Calculated properties

Within rev-vdW-DF2, rhombohedral GaAlNSb (space group R3m) is found to have a lattice constant a of 3.161 Å, a lattice constant c of 25.74 Å, a density of 5.201 g/cm³ and a mean distance to the nearest neighbour of 2.121 Å.
Within DFT-PBEsol, hexagonal Gd2O3 (space group P-3m1) (-1% biaxial strain in the (0001) plane) is found to have a lattice constant a of 3.668 Å, a lattice constant c of 5.902 Å, a density of 8.751 g/cm³, a mean distance to the nearest neighbour of 2.285 Å, a shortest distance from Gd to its first shell of neighbours of 2.213 Å and a longest distance from Gd to its first shell of neighbours of 2.572 Å. In experiments on unstrained Gd2O3 (Ia-3), the density is 7.41 g/cm³ (288 to 298 K).
Within rev-vdW-DF2, hexagonal WBiI (space group P-6m2) (under 4 GPa pressure) is found to have a lattice constant a of 3.342 Å, a lattice constant c of 14.76 Å, a density of 12.09 g/cm³, a mean distance to the nearest neighbour of 2.844 Å, a shortest distance from W to its first shell of neighbours of 2.808 Å and a longest distance from W to its first shell of neighbours of 2.879 Å.
rhombohedral Sb₂SSeTe (space group R3m) ((0001) plane strained biaxially by -0.75%) was studied in PBE+D3(BJ), where its lattice constant a equals 4.027 Å, its lattice constant c equals 28.43 Å, its density equals 6.014 g/cm³, its mean distance to the nearest neighbour equals 2.849 Å, its shortest distance from S to its first shell of neighbours equals 2.704 Å and its longest distance from S to its first shell of neighbours equals 2.704 Å.